DFT results

When hydrogen in an interstitial position (Hᵢ) in monoclinic strontium gallate (P2₁/c) is calculated with DD-RSH-CAM, the (+1/-1) thermodynamic transition level above the valence band edge is 5.70 eV and the (+1/-1) thermodynamic transition level below the conduction band edge is 1.24 eV.
We ran RPA+ on r2SCAN's orbitals on migration of the molybdenum interstitial in wurtzite zinc(II) oxide (net charge +4, unpaired electrons: 2) (remark: In r2SCAN a form with the displaced host atom further from the guest, or the host further rearranged, lies up to 0.8 eV below the lowest compact form; this method missed its lab check) and found that its hopping barrier within the (0 0 1) plane is 1.18 eV.
We ran PBE0 on a defect pair of a substitutional zinc impurity at the aluminum site and a substitutional zirconium impurity at the aluminum site (ZnAl–ZrAl) in wurtzite aluminum nitride (P6₃mc) and found that its pair binding energy (> 0 is attractive) for (Zn_Al–Zr_Al)• from Zn_Al× + Zr_Al• is 0.17 eV, its pair binding energy (> 0 is attractive) for (Zn_Al–Zr_Al)× from Zn_Al′ + Zr_Al• is 0.65 eV and its pair binding energy (> 0 is attractive) for (Zn_Al–Zr_Al)′ from Zn_Al′ + Zr_Al× is 0.20 eV.
When Al on Si's site in Ba2SiSe4 (P21/m) is calculated with r2SCAN+rVV10 with HSE06 band edges (remark: further charges may be stable), the ZPL energy for electron capture by the 0 charge state is 2.29 eV, the Franck-Condon shift d_FC for capture of an electron by a center of charge 0 is 0.53 eV, the average vibrational quantum for electron capture by a centre of charge 0 is 29 meV, the S (Huang–Rhys, lower bound) for e⁻ capture at q = 0 is 18.3, the classical ΔE_b for nonradiative electron capture at charge 0 is 1.45 eV and the luminescence band maximum for radiative capture of an electron by the defect with charge 0 is 1.76 eV.
When a substitutional phosphorus impurity at the silicon site (PSi) in monoclinic CdAg₂SiTe₂Se₂ (C2) is calculated with r2SCAN+rVV10 with HSE06 band edges (remark: further charges may be stable), the E_ZPL (hole capture, initial charge -1) is 0.87 eV, the relaxation energy for hole capture in charge state -1 is 0.36 eV, the emission peak energy for radiative hole capture in charge state -1 is 0.51 eV and the luminescence band width at room temperature for capture of a hole by the defect with charge -1 is 0.32 eV.
When interstitial fluorine (Fᵢ) in monoclinic BaTe₂F₁₀ (C2/c) is calculated with r2SCAN+rVV10 with HSE06 band edges, the (0/-1) thermodynamic transition level above the valence band edge is 3.12 eV and the (0/-1) thermodynamic transition level below the conduction band edge is 3.44 eV.
When trigonal Ge₂As₂Te₅ (P3̄m1) is calculated with r2SCAN+rVV10, the E_form is 0.0 eV atom⁻¹.
We ran r2SCAN+rVV10 on monoclinic PdBrCl (P2₁/c) and found that its formation energy relative to the convex hull is 13 meV atom⁻¹, its energy of cohesion is 2.96 eV atom⁻¹ and its crystallographic density D_x is 5.04 g/cm3.
We ran r2SCAN on the (100) surface of Zn3BeSe4 (P-43m) (ending in half a plane of Zn over 2 Se) and found that its tensile surface stress τ averaged over in-plane directions is -0.3 N/m.
When the (10-1) surface of Y2PdAu (P21/m) (ending in Pd over Y) is calculated with r2SCAN, the E_vac − E_F is 3.2 eV.
We ran r2SCAN on a (100) slab of tetragonal Al₂Co₃Mo (P4/mmm) (MoAl₂-terminated, with 3 Co beneath) and found that its E_vac − E_F is 3.9 eV.
When the (101) surface of HfMoSi (Pnma) (ending in HfSi over Hf) is calculated with r2SCAN, the E_vac − E_F is 3.9 eV.
We ran r2SCAN+rVV10 with HSE06 band edges on hydrogen in an interstitial position (Hᵢ) in o'-phosphorus(V) oxide and found that its (+1/-1) thermodynamic transition level above the valence band edge is 4.35 eV and its (+1/-1) thermodynamic transition level below the conduction band edge is 3.08 eV.
In the lab, Si (Fd-3m) shows a defect level below the conduction band of 0.1 eV (for K, donor, interstitial, implanted, annealed 670 C) and a defect level below the conduction band of 0.073 eV (for K, donor, interstitial, implanted, annealed 620 C). When potassium in an interstitial position (Kᵢ) in diamond cubic silicon (Fd3̄m) is calculated with HSE06, the (+1/0) thermodynamic transition level above the valence band edge is 1.12 eV and the (+1/0) thermodynamic transition level below the conduction band edge is 0.03 eV.
When N on O's site in Sr2InTaO6 (P21/c) (site 4e at 0.26 0.71 0.04) is calculated with HSE06, the (+3/+2) thermodynamic transition level above the valence band edge is 0.94 eV, the (+3/+2) thermodynamic transition level below the conduction band edge is 4.91 eV, the (+2/0) thermodynamic transition level above the valence band edge is 1.84 eV, the (+2/0) thermodynamic transition level below the conduction band edge is 4.00 eV, the (0/-1) thermodynamic transition level above the valence band edge is 2.03 eV and the (0/-1) thermodynamic transition level below the conduction band edge is 3.81 eV.
When a random mixed crystal of Sr₀.₉Ca₀.₁WO₄ (I4₁/a) is calculated with r2SCAN, the enthalpy of mixing is 2.1 meV atom⁻¹, the interaction parameter Ω is 0.138 eV per shared site, the crystallographic density D_x is 6.31 g/cm3 and the excess volume relative to Vegard's law is 0.1 %.